Computed values

compound & symmetry & case & theory & remark & result & lab value \\
\hline
tetragonal TiTaMo$_{2}$ (1 1 0) surface & No. 99 & 8.9 Å thick & r2SCAN & - & density of states within about 0.2 eV of the Fermi level 0.933 states/eV per atom & - \\
tetragonal LuCo$_{2}$Ge$_{2}$ (1 0 0) surface & No. 139 & 7.7 Å thick & HISS & - & density of states within about 0.2 eV of the Fermi level 0.391 states/eV per atom & - \\
orthorhombic MnFe$_{4}$ & No. 69 & - & HISS & - & density of states within about 0.2 eV of the Fermi level 0.324 states/eV per atom; spin polarisation near the Fermi level -49.48 %; largest spin moment on one atom 3.687 μB & - \\
tetragonal Be$_{4}$B (1 0 0) surface & No. 129 & 10.0 Å thick & BEEF-vdW & - & density of states within about 0.2 eV of the Fermi level 0.122 states/eV per atom & - \\
orthorhombic Mg$_{5}$VRh$_{6}$ (0 1 0) surface & No. 65 & 19.4 Å thick & r2SCAN+rVV10 & - & density of states within about 0.2 eV of the Fermi level 0.431 states/eV per atom & - \\
TaPd8 & I4/mmm & - & v2-sregTM & - & density of states within about 0.2 eV of the Fermi level 0.765 states/eV per atom & - \\
orthorhombic FePtCu & No. 44 & - & HISS & - & density of states within about 0.2 eV of the Fermi level 0.269 states/eV per atom; spin polarisation near the Fermi level -22.10 %; largest spin moment on one atom 3.481 μB & - \\
CeCo2Ge2 & I4/mmm & - & r2SCAN & doubtful & density of states within about 0.2 eV of the Fermi level 0.880 states/eV per atom; spin polarisation near the Fermi level 10.01 %; largest spin moment on one atom 0.770 μB & - \\
hexagonal CoNi & No. 187 & - & PBEsol+SOC & - & density of states within about 0.2 eV of the Fermi level 1.019 states/eV per atom; largest spin moment on one atom 1.655 μB; largest orbital moment on one atom, in size 0.066 μB & CoNi (Fm-3m): ordered moment 1.8 μB (for Co, neutron diffraction) \\
Zr$_{5}$NO$_{2}$ & - & film with its surfaces parallel to the (110) planes, thickness ≈ 10 Å, indices referred to the ordered cell, Se substituted for the outermost O & r2SCAN & - & density of states within about 0.2 eV of the Fermi level 0.652 states/eV per atom & - \\
tetragonal HfTiMoPd (1 1 0) surface & No. 99 & 9.1 Å thick & BLYP & - & density of states within about 0.2 eV of the Fermi level 1.006 states/eV per atom & - \\
SrAl & P63/mmc & (10-10) surface, 7.7 Å film & HSE06 & - & density of states within about 0.2 eV of the Fermi level 0.964 states/eV per atom & - \\
monoclinic MgAg$_{8}$Sn$_{2}$ (1 1 0) surface & No. 12 & 11.8 Å thick & HSE06 & - & density of states within about 0.2 eV of the Fermi level 0.287 states/eV per atom & - \\
BaMgCuAs2 & I-4m2 & (100) surface, 4.2 Å film & PBEsol & - & density of states within about 0.2 eV of the Fermi level 0.693 states/eV per atom & - \\
tetragonal Fe$_{2}$Co (1 1 0) surface & No. 139 & 4.0 Å thick & r2SCAN & - & density of states within about 0.2 eV of the Fermi level 0.891 states/eV per atom; spin polarisation near the Fermi level -66.10 %; largest spin moment on one atom 3.055 μB & - \\
orthorhombic Sc$_{2}$PdCuAl$_{4}$ & No. 38 & - & optB86b-vdW & - & density of states within about 0.2 eV of the Fermi level 0.327 states/eV per atom & - \\